Calculated properties

Within r²SCAN, a neutral V vacancy in VPd2 [Immm] (V-rich) is found to have an unrelaxed formation energy E_f of 2.31 eV and a change in total magnetization of 1.9 μ_B. Within r²SCAN, neutral V_In in YPdIn [P-62m] (In-rich) (remark: ends as Pd on In's site beside a vacancy of Pd) is found to have an unrelaxed formation energy E_f of 2.33 eV and a change in total magnetization of 0.0 μ_B.